According to r²SCAN+rVV10, AgIn$_{5}$S$_{8}$ (C2) has a mean Bader charge (Ag) of 0.39 e, a mean Bader charge (In) of 1.32 e and a mean Bader charge (S) of -0.87 e. According to r²SCAN, MnNa$_{2}$Rh$_{2}$S$_{6}$ (C2/m) has a formation energy of -0.91 eV/atom.